HISS predicts that the InGa3P3As(11-20) surface (space group No. 160) (7.9 Å film) (remark: doubtful: it includes the strain energy of another functional's geometry) has an E_surf of 0.73 J/m^2.
SCAN+rVV10 gives the (100) surface of HgS (space group Pmmn) (8.4 Å film) (remark: doubtful: it includes the strain energy of another functional's geometry) an E_surf of 0.28 J/m^2.
HSEsol predicts that the V8Ir(100) surface (space group No. 139) (17.8 Å film) (remark: doubtful: it includes the strain energy of another functional's geometry) has an E_surf of 3.37 J/m^2.
GGA-PBEsol predicts that the MgFe6Ge6(10-11) surface (space group No. 191) (11.3 Å film) has an E_surf of 1.69 J/m^2.
SevenNet-0 (machine-learned potential) predicts that the BaSrSbI(11-20) surface (space group No. 160) (9.8 Å film) has an E_surf of 0.39 J/m^2.
SevenNet-0 (machine-learned potential) gives the BaPt2In(11-20) surface (space group No. 166) (4.6 Å film) an E_surf of 0.67 J/m^2.
r2SCAN+D3(BJ)-ATM predicts that the Al5S8(001) surface (space group No. 216) (9.8 Å film) has an E_surf of 0.29 J/m^2.
SevenNet-l3i5 (machine-learned potential) gives the TaRh2Al(100) surface (space group No. 139) (4.0 Å film) an E_surf of 2.05 J/m^2.
HSE gives the BaCuGa3(100) surface (space group No. 107) (6.6 Å film) (remark: doubtful: it includes the strain energy of another functional's geometry) an E_surf of 0.79 J/m^2.
GGA-PBEsol gives the Ba4P2O(110) surface (space group No. 64) (9.7 Å film) an E_surf of 0.57 J/m^2.
r²SCAN gives the VMo3(010) surface (space group No. 71) (8.7 Å film) an E_surf of 3.02 J/m^2.
GGA-PBEsol predicts that the BaAlSiF(100) surface (space group No. 129) (12.6 Å film) has an E_surf of 0.75 J/m^2.
HSE12s predicts that the Mn3Ga(10-10) surface (space group No. 194) (8.8 Å film) (remark: not the ground state; doubtful: it includes the strain energy of another functional's geometry) has an E_surf of 0.37 J/m^2.
HSE predicts that the (101) surface plane of ZrGeO4 (zirconium orthogermanate) (space group No. 88) (13.3 Å film) has an E_surf of 1.56 J/m^2.
LDA predicts that the α-caesium perrhenate(001) surface (space group No. 141) (7.3 Å film) has an E_surf of 0.22 J/m^2.
HSE predicts that the Sc2NO(001) surface (space group No. 15) (6.7 Å film) (remark: doubtful: it includes the strain energy of another functional's geometry) has an E_surf of 1.31 J/m^2.
MS-B86bl predicts that the NiSeS(001) surface (space group No. 198) (14.2 Å film) (remark: doubtful: it includes the strain energy of another functional's geometry) has an E_surf of 0.15 J/m^2.
GGA-PBEsol predicts that the Ti3C2N(010) surface (space group No. 71) (10.6 Å film) has an E_surf of 1.69 J/m^2.
PET-OMAD-S (machine-learned potential) predicts that the (010) surface of Te (space group P212121) (12.7 Å film) has an E_surf of 0.16 J/m^2.
GGA-PBEsol gives the Ga4AlP3As2(11-20) surface (space group No. 160) (3.9 Å film) an E_surf of 0.65 J/m^2.
AM05 gives the MgTi2C(10-10) surface (space group No. 194) (13.3 Å film) (remark: doubtful: it includes the strain energy of another functional's geometry) an E_surf of 2.34 J/m^2.
BEEF-vdW gives the Co3Si(010) surface (space group No. 63) (7.3 Å film) (remark: doubtful: it includes the strain energy of another functional's geometry) an E_surf of 2.51 J/m^2.
PET-OMAD-S (machine-learned potential) gives the (010) surface of Ti3Ru (space group Immm) (13.3 Å film) an E_surf of 2.09 J/m^2.
LDA gives the Ca2Y2Au3(0001) surface (space group No. 166) (16.3 Å film) an E_surf of 1.19 J/m^2.